Simulation summary

With r2SCAN+U+rVV10, we obtain for Rb$_{3}$MnGe$_{2}$Br$_{9}$ in P$\bar{3}$m1 a magnetization M of 0.0 μ_B/atom.